Within PBE, W4Nb (R-3m, no. 166) is found to have an enthalpy of formation of -0.1 eV/atom.
Within PBEsol+D3, chalcopyrite CdGeP2 is found to have an enthalpy of formation of -0.1 eV/atom. In experiments on it, the formation enthalpy is -97.2 kJ/mol.